DFT results

crystal  symmetry  system  method  result
TaWMoP3  P-6m2  -  PBE  near-Fermi-level density of states (DOS, window half-width ≈ 0.4 eV) 0.406 states/eV per atom
Ta3SnS6  P63/mcm  biaxial ε∥ = -1%, (11-20) plane  PBEsol  near-Fermi-level density of states (DOS, window half-width ≈ 0.4 eV) 0.257 states/eV per atom; E_strained − E_unstrained 2.200 meV/atom; direction-averaged in-plane stress σip (positive for tension) -1.617 GPa